DFT results

Compound  Symmetry  System  Method  Result
Hf2Ti2IrCu  P4/mmm  -2.4% biaxial strain in the (001) plane  vdW-DF-C09  density of states within about 0.2 eV of the Fermi energy 0.508 states/eV per atom
MgIn2  I4/mmm, #139  -  optB86b-vdW  density of states within about 0.2 eV of the Fermi energy 0.431 states/eV per atom; average Fermi velocity 11.05 10⁵ m/s
FeNiB2  Imma  -  LDA  density of states within about 0.2 eV of the Fermi energy 0.481 states/eV per atom; spin polarization P close to the Fermi level -35.86 %; maximum site-projected spin moment 0.697 μ_B
ZrTaRu2  P4/mmm, #123  -1.2% uniaxial strain along [100]  HSE06  density of states within about 0.2 eV of the Fermi energy 0.563 states/eV per atom; average Fermi velocity 4.740 10⁵ m/s; strain-induced change in total energy 3.143 meV per atom; longitudinal stress in uniaxial tension (+) or compression (−) -5.020 GPa
HfTiSi  P4/nmm, #129  -  PBEsol  density of states within about 0.2 eV of the Fermi energy 0.721 states/eV per atom
Ti2Co3NiSiGe3  P1  +2% uniaxial strain along [100], other dimensions held  PBEsol  density of states within about 0.2 eV of the Fermi energy 0.790 states/eV per atom; strain-induced change in total energy 4.500 meV per atom; longitudinal stress in uniaxial tension (+) or compression (−) 5.158 GPa
Ba4Pt  Pm-3m  -  HISS  density of states within about 0.2 eV of the Fermi energy 0.747 states/eV per atom
L12 titanium trialuminide  -  -3% uniaxial strain along [110]  HSE06  density of states within about 0.2 eV of the Fermi energy 0.439 states/eV per atom; average Fermi velocity 6.434 10⁵ m/s; strain-induced change in total energy 8.408 meV per atom; longitudinal stress in uniaxial tension (+) or compression (−) -6.551 GPa